First-principles data

Formula, Space group, Case, Functional, Result
trigonal ordered Cd₀.₅Zn₀.₅O, "P3m1, No. 156", "(112̄0) face, 5.2 Å thick film", PBE+D4, computed energy band gap 1.15 eV
YIn2N3, Immm, "(001) surface, 19.9 Å film", GGA-PBE, E_vac − EF 4.84 eV
cubic AuGaLi₂, "F4̄3m, No. 216", "(110) face, 8.7 Å thick film", r²SCAN, E_vac − EF 3.92 eV
hexagonal MoS₄Sn, "P6̄m2, No. 187", -, r2SCAN+rVV10, computed largest gap near EF 0.217 eV; computed energy gap between occupied and unoccupied states 0.217 eV
BiSbS3, C2/m, -, rVV10, ΔEf -0.38 eV per atom
rhombohedral C₂SiTi, "R3m, No. 160", -, GGA-PBEsol, "mean electronic dielectric constant ε∞ 13.29; n_avg (long-wavelength limit, mean over directions) 3.645"
monoclinic AlAs₅Ga₃In, "Cm, No. 8", -, GGA-PBE, cell length a 21.46 Å; b-axis length 4.131 Å; cell parameter along the c axis 5.839 Å; density ρ 4.838 g/cc; average nearest-neighbor distance ⟨dNN⟩ 2.506 Å; β angle of the conventional unit cell 105.8 deg
GeSi3, P-6m2, "In substituting for Si (next to 1 Ge and 3 Si), 1 in 24", GGA-PBEsol, "cell length a 3.888 Å; cell parameter along the c axis 12.89 Å; ⟨dNN⟩ (dopant site, 4-fold coordination) 2.530 Å; relative variation of the volume per atom 1.609 %"